{"compound": "rhombohedral MgScGaO4 (magnesium scandium gallium oxide)", "space_group": "R3m", "method": "LDA", "lattice constant a [Å]": 3.269, "lattice constant c [Å]": 24.80}
{"compound": "trigonal intermetallic LiAuSn2", "space_group": "P-3m1", "method": "PET-OMat-S (machine-learned potential)", "formation energy [eV/atom]": -0.29}